First-principles data

Formula & Space group & Case & Theory & Calculated band gap [eV] \\
\hline
monoclinic Sn2Ge2S3Se & Cm, #8 & +1% biaxial strain in the (001) plane & HSE06 hybrid DFT & 0.23 \\
trigonal RbLiGeF6 & P312, #149 & - & RS-DDH & 12.32 \\